Computed values

tetragonal PTO (P4mm) was studied in diffusion Monte Carlo on cohesion (with LDA's fixed nodes), where its cohesive energy E_coh from diffusion quantum Monte Carlo equals 5.56 eV/atom.